- Ge3BiGaTe6 (R3m): r²SCAN+rVV10 E_f -0.12 eV/atom
- ordered Mg0.25Cd0.75Te (I-42m): AM05 E_f -0.46 eV/atom
- In3GaN2As2 (P3m1): rev-vdW-DF2 (remark: doubtful: it includes the strain energy of another functional's geometry) E_f 0.04 eV/atom
- Ni2GaSi (P63/mmc): DFT-PBEsol E_f -0.41 eV/atom